Simulation summary

Q: What does r2SCAN give for orthorhombic Y2Al in Pnma, no. 62?
A: The ΔEf is -0.34 eV per atom.

Task: estimate the r²SCAN+U result for MgCrVO4 in Imma.
Answer: ΔEf -2.66 eV per atom

Task: estimate the r²SCAN+rVV10 result for tetragonal AgMg2AlSe4 in I-42m, no. 121.
Answer: ΔEf -1.08 eV per atom

Q: What does HSE06+D3 give for monoclinic Mg2InPN4 in Pc, no. 7?
A: The ΔEf is -0.85 eV per atom.

Task: estimate the HSE06 result for orthorhombic MgGe2O5 in Cmcm, no. 63.
Answer: ΔEf -1.94 eV per atom

Q: What does r2SCAN give for rhombohedral Zn2Al2O5 in R3m, no. 160?
A: The ΔEf is -2.48 eV per atom.

Q: What does vdW-DF-cx give for Li4Pd3 in I4/mmm?
A: The ΔEf is -0.32 eV per atom.

Task: estimate the r2SCAN result for trigonal Sr9Sn3O2 in P-3m1, no. 164.
Answer: ΔEf -1.32 eV per atom

Q: What does r2SCAN give for Co5Ir2 in C2/m?
A: The ΔEf is 0.04 eV per atom.

Q: What does vdW-DF3-opt2 give for orthorhombic Rh3Te2 in Cmcm, no. 63?
A: The ΔEf is -0.22 eV per atom.

Task: estimate the r2SCAN result for rhombohedral CdCN2 in R-3m, no. 166.
Answer: ΔEf -0.02 eV per atom

Q: What does r2SCAN give for tetragonal URuSb2 in P4/nmm, no. 129?
A: The ΔEf is -0.52 eV per atom.

Task: estimate the r2SCAN result for CaPaF6 in Fm-3m.
Answer: ΔEf -4.13 eV per atom

Q: What does r2SCAN give for orthorhombic Y11Mg9Ni4 in Cmmm, no. 65?
A: The ΔEf is -0.20 eV per atom.

Task: estimate the HSEsol result for tetragonal CuMg2GaSe4 in I-42m, no. 121.
Answer: ΔEf -1.00 eV per atom

As measured, CdSiP2 (I-42d) has a formation enthalpy of -108.8 kJ/mol.
Q: What does r2SCAN give for tetragonal CdSiP2 in I-42d, no. 122?
A: The ΔEf is -0.29 eV per atom.